Crystal  Space group  System  Theory  Remark  Result
B2 cobalt monosilicide  -  Cd_{Co} center, 1 in 16  PBEsol+DMFT  -  largest long-lived d-shell local moment in the paramagnetic state 0.266 Bohr magnetons; maximum instantaneous local moment of a d shell 1.327 Bohr magnetons
Hf3ZrMn2GaSb2  Amm2  -  PET-OMat-S (machine-learned potential)  not the ground state  formation enthalpy -0.15 eV per atom
Y3TaPt12  P4/mmm  neutral Y vacancy (site 2 of 2), 32-atom cell, from the pure elements  DFT-HSE06  doubtful: it includes the strain energy of another functional's geometry  energy of formation 6.27 eV
(0 1 0) SnGe2SeTe2 surface  Cm  4.2 Å film  DFT-PBEsol  -  EA 4.00 eV
Pd5Ag  P4/mmm  -  r²SCAN+SOC  -  calculated E_gap 0.00 eV
In5Ga2P3As4  Cm  -  r²SCANh  -  calculated largest gap near EF 0.756 eV; calculated energy of the lowest unoccupied state relative to the highest occupied state 0.756 eV
SrCaRu2O6  Amm2  H substituting for O (site 2 of 4), 1 in 18  DFT-r2SCAN  -  a-axis length 7.279 angstrom; lattice parameter b 3.185 angstrom; cell length c 9.920 angstrom; mean dopant-site bond length (CN = 2) 1.839 angstrom; per-atom volume change ΔV/V0 -0.441 %
BiSbSeTe2  R-3m  atomically thin sheet, 3 layers  rVV10  doubtful  EA 4.81 eV
Rb2NaMnO4  P21/m  -  DFT-HSE06  -  net spin moment 0.25 μB per atom
(0 1 0) scandium sesquitelluride surface  P21/m  10.1 Å film  revTPSS  -  calculated lowest direct bandgap 0.877 eV
Mg2WRh3  P4/mmm  Va_{Mg}⁰ center, 24-atom cell, from the pure elements  r²SCAN+rVV10  doubtful: it includes the strain energy of another functional's geometry  energy of formation 2.89 eV
(1 0 0) MgGaNO surface  Pca21  8.4 Å film  HISS  -  EA 2.58 eV
YTi2Ga2  I4/mmm  -  DFT-PBEsol  -  bulk modulus B0 95 GPa
ZrSc7Pt4Zn2  R-3m  far pair  r²SCAN+rVV10  doubtful: it includes the strain energy of another functional's geometry  pair binding energy (negative = bound) 0.003 eV
Hf5BN4  I4/m  -  DFT-r2SCAN  -  density of electronic states g(E) within roughly 0.4 eV on either side of the Fermi level 0.237 states/eV per atom
(0 1 0) TlInTiF6 surface  Cm  9.1 Å film  DFT-HSE06  -  specific surface energy 0.07 J m-2
Cr5S8  C2/m  -  r²SCAN+rVV10  not the ground state  density of electronic states g(E) within roughly 0.4 eV on either side of the Fermi level 0.287 states/eV per atom; spin polarisation near the Fermi level 94.54 %; highest spin magnetic moment among all atomic sites 2.957 Bohr magnetons
CdZnSnO4  Pmma  Cl_{O} center (5-fold site), 12.5% Cl  DFT-r2SCAN  doubtful: the result may have an error that comes from the set-up or the analysis  mean dopant-site bond length (CN = 5) 2.688 angstrom
Ni3Sn-type Ti3In  -  Ta_{In} center, 1 in 6  r²SCAN+SOC  -  substitution energy 1.11 eV
(11-20) LiRuO3 surface  R-3c  10.1 Å film  optPBE-vdW  -  workfunction 5.84 eV
(10-10) MgIn2P2 surface  P63/mmc  10.2 Å film  r²SCAN+D4  -  specific surface energy 1.34 J m-2
(1 0 1) NiAuIn4 surface  P4/mmm  11.0 Å film  DFT-HSE06  -  calculated E_gap 0.00 eV
(0 0 1) TlFeBr4 surface  Pnna  10.1 Å film  DFT-HSE06  not the ground state  calculated E_gap 2.93 eV
In2Ga4Te3Se3  Cm  -  MACE-MPA-0+D3(BJ) (machine-learned potential)  -  bulk modulus B0 27 GPa